Simulation summary

compound, symmetry, system, functional, calculated band gap [eV]
InBN2, P-4m2, +1.5% biaxial strain in the (110) plane, DFT-HSE06, 1.8
PbSSe4Zn4, "R3m, #160", at the lattice parameters of CdZn4SSe4, r2SCAN+rVV10, 1.0
MgRh2Zn, "Fm-3m, #225", -, WC, 0.0
PtSTe, "P3m1, #156", -, HSEsol, 0.0